Calculations on a (1 0 0)-oriented IrRhNi₂ surface in I4̄m2 (5.4 Å film) with r2SCAN yield a mean nearest-neighbour distance of 2.511 Å, a slab thickness between the outermost nuclei of 3.536 Å and a minimum atomic pair distance r_min of 2.496 Å. Calculations on a (1 0 0)-oriented In₂PSb surface in C2 (17.5 Å film) with HSE06 yield a mean nearest-neighbour distance of 2.617 Å, a slab thickness between the outermost nuclei of 16.33 Å and a minimum atomic pair distance r_min of 2.514 Å. Calculations on a slab cut parallel to the (110) plane of Ir₄Zn₅ (about 11 Å thick ({100} on the underlying cubic axes), with Ga for the outermost Zn) with PBEsol yield a mean nearest-neighbour distance of 2.545 Å, a geometric thickness (center to center of the outermost atoms) of 10.09 Å and a substituent–host NN distance in the slab of 2.543 Å. With PBEsol, we obtain for the (111) surface of Co in Fm-3m (4.0 Å film) a mean nearest-neighbour distance of 2.359 Å, a slab thickness between the outermost nuclei of 1.890 Å and a minimum atomic pair distance r_min of 2.359 Å. Calculations on a (112̄0)-oriented YHfN₂ surface in R3̄m (6.5 Å film) with r2SCAN yield a mean nearest-neighbour distance of 2.130 Å, a slab thickness between the outermost nuclei of 5.317 Å and a minimum atomic pair distance r_min of 2.049 Å. Calculations on a two-dimensional structure of HfBiTe in R3̄m (1 layer) with r2SCAN+D3(BJ) yield a mean nearest-neighbour distance of 2.907 Å, a geometric thickness (center to center of the outermost atoms) of 3.994 Å and an a-axis length of 3.754 Å. Calculations on a (112̄0)-oriented zinc selenide surface in R3m (10.0 Å film) with HSE06 yield a mean nearest-neighbour distance of 2.419 Å, a slab thickness between the outermost nuclei of 8.365 Å and a minimum atomic pair distance r_min of 2.375 Å. With PBEsol, we obtain for a (101̄0)-oriented TaFeGe surface in P6̄2m (16.1 Å film) a mean nearest-neighbour distance of 2.453 Å, a slab thickness between the outermost nuclei of 14.92 Å and a minimum atomic pair distance r_min of 2.303 Å. With r2SCAN, we obtain for the (110) surface of CaPtP in Pmc21 (7.7 Å film) a mean nearest-neighbour distance of 2.450 Å, a slab thickness between the outermost nuclei of 6.359 Å and a minimum atomic pair distance r_min of 2.219 Å. With PBEsol, we obtain for a (1 0 0)-oriented SmRuGe surface in P4/nmm (6.4 Å film) a mean nearest-neighbour distance of 2.600 Å, a slab thickness between the outermost nuclei of 4.566 Å and a minimum atomic pair distance r_min of 2.445 Å. With HSE06, we obtain for a (1 0 0)-oriented MgTl₂SiTe₄ surface in I4̄2m (12.5 Å film) a mean nearest-neighbour distance of 2.798 Å, a slab thickness between the outermost nuclei of 11.37 Å and a minimum atomic pair distance r_min of 2.507 Å. Calculations on a slab cut parallel to the (100) plane of Ti₃GaAl₂ (about 8 Å thick ({112} on the underlying tetragonal axes), with In for the outermost Al) with PBEsol yield a mean nearest-neighbour distance of 2.747 Å, a geometric thickness (center to center of the outermost atoms) of 7.731 Å and a substituent–host NN distance in the slab of 2.826 Å.